DFT results

compound & symmetry & system & method & remark & result & measured \\
\hline
cubic perovskite MgKF3 & - & (110)-plane biaxial strain: -1% & GGA-PBE & without LO-TO splitting & top zone-centre optical mode 461 cm^-1 & unstrained MgKF3 (cubic perovskite, Pm-3m): highest zone-centre phonon = 498 cm⁻¹ (highest of three infrared-active f1u modes, infrared absorption) \\
cubic ordered Si0.375Ge0.625 & P-43m, #215 & - & PET-OMat-S (machine-learned potential) & without LO-TO splitting & top zone-centre optical mode 391 cm^-1 & - \\
hexagonal ZrCo6SiGe5 & P6mm, #183 & under 2.5 GPa pressure & MACE-MPA-0 (machine-learned potential) & - & cell volume per atom 13.0 A^3/atom & - \\
Hf3TiCN3 & I4mm & - & GGA-PBE & - & density of states N(E) averaged over approximately EF ± 0.2 eV 0.306 states/eV per atom & - \\
monoclinic NiFeCl4 & C2/m, #12 & - & vdW-DF-cx & doubtful: it includes the strain energy of another functional's geometry & heat of formation -0.89 eV per atom & - \\
rhombohedral GaAlO3 & R-3, #148 & (0001)-plane biaxial strain: +1.5% & DFT-LDA & - & effective mass of electrons 0.32 mₑ & - \\
tetragonal In3As2Sb & I-4m2, #119 & - & r2SCAN+D3(BJ) & doubtful: it includes the strain energy of another functional's geometry & heat of formation -0.30 eV per atom & - \\
SrLaAuSi3 & Amm2 & - & PET-MAD-S 1.6 (machine-learned potential) & without LO-TO splitting & top zone-centre optical mode 426 cm^-1 & - \\
HfSO4 & - & two-dimensional crystal & HSE06@PBE & doubtful: the step to a band edge, which was taken from another method's bands, may not hold here & theoretical min. direct gap 0.728 eV & - \\
tetragonal In2AgLiTe4 & I-4, #82 & - & WC & - & harmonic average of the effective mass of holes over crystal directions 0.228 mₑ & - \\
orthorhombic NiPdCoMn & Pmm2, #25 & (001)-plane biaxial strain: -2% & MACE-MPA-0 (machine-learned potential) & - & cell volume per atom 12.6 A^3/atom & - \\
orthorhombic GeSi5 & Imm2, #44 & under 4 GPa pressure & GFN1-xTB (tight binding) & - & lowest zone-centre optic mode frequency (negative when imaginary) 92.62 cm^-1 & - \\